Calculated properties

Ba-Cu-Al compound Ba₄Cu₃Al [Pmm2] by DFT-r2SCAN -> real part of the dielectric function at 633 nm -1.6, dielectric loss factor ε″ at 633 nm wavelength 15
La2MgNi [P4/mmm] by DFT-r2SCAN -> real part of the dielectric function at 633 nm -4.4, dielectric loss factor ε″ at 633 nm wavelength 21
Ca-Zn-Ga compound Ca₂Zn₂Ga [C2/m] by DFT-r2SCAN -> real part of the dielectric function at 633 nm -7.4, dielectric loss factor ε″ at 633 nm wavelength 16
Pd₆Ga₂As (palladium gallium arsenide) [P6̄2m] by DFT-r2SCAN -> real part of the dielectric function at 633 nm 3.9, dielectric loss factor ε″ at 633 nm wavelength 29
La3Ag8Al3 [C2/m] by DFT-r2SCAN -> real part of the dielectric function at 633 nm -6.7, dielectric loss factor ε″ at 633 nm wavelength 18
Ti₃CO [C2/c] by DFT-r2SCAN -> real part of the dielectric function at 633 nm -2.8, dielectric loss factor ε″ at 633 nm wavelength 21
Ho-Cu-Ag compound HoCu₄Ag [F4̄3m] by DFT-r2SCAN -> real part of the dielectric function at 633 nm -1.8, dielectric loss factor ε″ at 633 nm wavelength 22
Co-Rh-Ir compound Co₄RhIr [F4̄3m] by DFT-r2SCAN -> real part of the dielectric function at 633 nm -12, dielectric loss factor ε″ at 633 nm wavelength 23
Y-Pt-Ga compound Y₄Pt₃Ga₁₆ [P4/mmm] by DFT-r2SCAN -> real part of the dielectric function at 633 nm -1.6, dielectric loss factor ε″ at 633 nm wavelength 31
V₆PdSi (vanadium palladium silicide) [Pm3̄] by DFT-r2SCAN -> real part of the dielectric function at 633 nm -14, dielectric loss factor ε″ at 633 nm wavelength 33
SrAl₂Si₂ (strontium aluminum silicide) [P6₃/mmc] by DFT-r2SCAN -> real part of the dielectric function at 633 nm 18, dielectric loss factor ε″ at 633 nm wavelength 7.4
Nb₄GaB₂P [P6̄m2] by DFT-r2SCAN -> real part of the dielectric function at 633 nm 8.1, dielectric loss factor ε″ at 633 nm wavelength 21
La-Zn-In compound LaZnIn₅ [P4/mmm] by DFT-r2SCAN -> real part of the dielectric function at 633 nm -17, dielectric loss factor ε″ at 633 nm wavelength 20
Sc-Mg-Zn compound ScMgZn₆ [Amm2] by DFT-r2SCAN -> real part of the dielectric function at 633 nm -12, dielectric loss factor ε″ at 633 nm wavelength 29
Hf10Sn7 [P-31m] by DFT-r2SCAN -> real part of the dielectric function at 633 nm 3.6, dielectric loss factor ε″ at 633 nm wavelength 18
Cu12ZnGe3 [P4/mmm] by DFT-r2SCAN -> real part of the dielectric function at 633 nm -16, dielectric loss factor ε″ at 633 nm wavelength 6.4
Nd-Pd-Ga compound NdPdGa [Pnma] by DFT-r2SCAN -> real part of the dielectric function at 633 nm -5.0, dielectric loss factor ε″ at 633 nm wavelength 15
Ca2Co3Ir2B4 [Fmmm] by DFT-r2SCAN -> real part of the dielectric function at 633 nm 0.16, dielectric loss factor ε″ at 633 nm wavelength 20
LiSmGe₂ (lithium samarium germanide) [Pnma] by DFT-r2SCAN -> real part of the dielectric function at 633 nm 11, dielectric loss factor ε″ at 633 nm wavelength 16
Pd8Cu2Ge [C2/m] by DFT-r2SCAN -> real part of the dielectric function at 633 nm -10, dielectric loss factor ε″ at 633 nm wavelength 20
Ta2NiPt [P4mm] by DFT-r2SCAN -> real part of the dielectric function at 633 nm 6.5, dielectric loss factor ε″ at 633 nm wavelength 28
Hf₄GaC₂ (hafnium gallium carbide) [Cmcm] by DFT-r2SCAN -> real part of the dielectric function at 633 nm 5.3, dielectric loss factor ε″ at 633 nm wavelength 14
VMoS₄ (vanadium molybdenum sulfide) [P6̄m2] by r2SCAN+rVV10 -> real part of the dielectric function at 633 nm 16, dielectric loss factor ε″ at 633 nm wavelength 7.4
PaN (protactinium nitride) [Fm3̄m] by DFT-r2SCAN -> real part of the dielectric function at 633 nm -6.9, dielectric loss factor ε″ at 633 nm wavelength 15
LaCu₂Si (lanthanum copper silicide) [R3̄m] by DFT-r2SCAN -> real part of the dielectric function at 633 nm -0.48, dielectric loss factor ε″ at 633 nm wavelength 16
PtGaO2 [R-3m] by DFT-r2SCAN -> real part of the dielectric function at 633 nm 0.73, dielectric loss factor ε″ at 633 nm wavelength 3.8
La-Rh-Cu-Sn compound La₂Rh₃CuSn₄ [P4̄m2] by DFT-r2SCAN -> real part of the dielectric function at 633 nm -2.1, dielectric loss factor ε″ at 633 nm wavelength 12
Ca-Ga-Sn compound Ca₆GaSn₂ [P6̄2m] by DFT-r2SCAN -> real part of the dielectric function at 633 nm -4.5, dielectric loss factor ε″ at 633 nm wavelength 22
SrRh₅P₃ (strontium rhodium phosphide) [Cmcm] by DFT-r2SCAN -> real part of the dielectric function at 633 nm 4.8, dielectric loss factor ε″ at 633 nm wavelength 23
ScIr2Ga4 [R-3m] by DFT-r2SCAN -> real part of the dielectric function at 633 nm 2.7, dielectric loss factor ε″ at 633 nm wavelength 12
La-Mg-Ir compound LaMg₃Ir₂ [C2/m] by DFT-r2SCAN -> real part of the dielectric function at 633 nm -2.9, dielectric loss factor ε″ at 633 nm wavelength 23
Rh₂PtSb (rhodium platinum antimonide) [P4/mmm] by DFT-r2SCAN -> real part of the dielectric function at 633 nm 7.2, dielectric loss factor ε″ at 633 nm wavelength 53